Simulation summary

Compound & Space group & System & Method & Remark & Result \\
\hline
BaBeGeO$_4$ & Cm & using the BaBeSiO$_4$ cell parameters & DD-PBE0 & - & theoretical lowest direct bandgap 7.324 eV \\
InAlPAs & P-4m2 & - & SCAN & doubtful: it includes the strain energy of another functional's geometry & formation enthalpy -0.5 eV/atom \\